DFT results

crystal, case, functional, remark, result
amorphous HfO2 with 6.7×10¹⁴ OH/cm², "HfCl4 adsorbed on a full inhibitor layer of phenylphosphonic acid (bound by PhPO3H2 + OH* → PC6H5O3* + H* + H2O; 3.3 per nm²), lateral cell area: 1.19 nm²", transition-state theory on ωB97M-V//r²SCAN+rVV10, not checked against measurements; it binds more strongly between the inhibitors; one patch of a glass that a learned potential made; rates may be too high at low temperature; with estimated vibrations, Arrhenius activation energy of molecular desorption (250 °C) 1.39 eV; log10 of the rate constant of molecular desorption in s⁻¹ (150 °C) 2.1; log10 of the rate constant of molecular desorption in s⁻¹ (250 °C) 5.3; log10 of the rate constant of molecular desorption in s⁻¹ (350 °C) 7.5
bare (110) face of tungsten, "MoO2Cl2 adsorbed on a full inhibitor layer of aniline (bound by aniline → C6H6N* + ½ H2; 2.7 per nm²), lateral cell area: 1.48 nm²", transition-state theory on optB88-vdW//r²SCAN+rVV10, not checked against measurements; with estimated vibrations, Arrhenius activation energy of molecular desorption (400 °C) 2.34 eV; log10 of the rate constant of molecular desorption in s⁻¹ (250 °C) -4.5; log10 of the rate constant of molecular desorption in s⁻¹ (400 °C) 0.5; log10 of the rate constant of molecular desorption in s⁻¹ (550 °C) 3.7
amorphous SiO2 with 4.1×10¹⁴ OH/cm², "bis(ethylcyclopentadienyl)ruthenium adsorbed on a full inhibitor layer of (tert-butyl)(dimethylamino)dimethylsilane (bound by SiMe2(tBu)(NMe2) + H* → SiC6H15* + C2H7N; 2.1 per nm²), lateral cell area: 1.45 nm²", transition-state theory on r²SCAN+rVV10, not checked against measurements; one patch of a glass that a learned potential made; the slab has a lower form; with estimated vibrations, Arrhenius activation energy of molecular desorption (250 °C) 0.70 eV; log10 of the prefactor of molecular desorption in s⁻¹ (250 °C) 18.2; log10 of the rate constant of molecular desorption in s⁻¹ (150 °C) 9.9; log10 of the rate constant of molecular desorption in s⁻¹ (250 °C) 11.5; log10 of the rate constant of molecular desorption in s⁻¹ (350 °C) 12.6
bare (0001) face of ruthenium, "bis(hexafluoroacetylacetonato)copper adsorbed, lateral cell area: 1.57 nm²", transition-state theory on optB88-vdW//r²SCAN+rVV10, not checked against measurements; crowded by its periodic images; the adsorbed molecule has a nearly broken bond, Arrhenius activation energy of molecular desorption (250 °C) 4.70 eV; log10 of the rate constant of molecular desorption in s⁻¹ (150 °C) -34.3; log10 of the rate constant of molecular desorption in s⁻¹ (250 °C) -23.6; log10 of the rate constant of molecular desorption in s⁻¹ (350 °C) -16.3; log10 of the rate constant of molecular desorption in s⁻¹ (450 °C) -11.1